Computed values

In4GaP4As (Imm2) by GFN1-xTB (tight binding) (remark: without LO-TO splitting) => highest-frequency Γ mode without LO–TO splitting 356 1/cm
PtCoO2 delafossite, +1.5% biaxial strain in the (10-10) plane by PBEsol (remark: without LO-TO splitting) => highest-frequency Γ mode without LO–TO splitting 669 1/cm [experiment: unstrained PtCoO2 (delafossite, R-3m): highest zone-centre phonon = 728 cm⁻¹ (A1g, highest of Raman-active modes only, Raman scattering)]
Co2GaGe (No. 225) by HSEsol (remark: without LO-TO splitting) => highest-frequency Γ mode without LO–TO splitting 227 1/cm
TiPdCu (No. 107) by PBEsol (remark: without LO-TO splitting) => highest-frequency Γ mode without LO–TO splitting 253 1/cm
Sc3Rh2Zn (No. 123) by PBEsol (remark: without LO-TO splitting) => highest-frequency Γ mode without LO–TO splitting 291 1/cm
ordered GaP0.8Sb0.2 (No. 8) by PBEsol (remark: without LO-TO splitting) => highest-frequency Γ mode without LO–TO splitting 372 1/cm
Al2InP3 (No. 182), -3.6% biaxial strain in the (10-10) plane by PBEsol (remark: without LO-TO splitting) => highest-frequency Γ mode without LO–TO splitting 389 1/cm
Na2TlPSe4 (I-42m), at 6 GPa by r2SCAN (remark: without LO-TO splitting) => highest-frequency Γ mode without LO–TO splitting 438 1/cm